Calculated properties

According to DFT-PBE, Ge1 Ni1 Pd1 Si1 (Pm) (1 + 1 superlattice) has an avg. distance from Ge to its 8 NNs of 2.581 Å and an avg. distance from Si to its 8 NNs of 2.572 Å.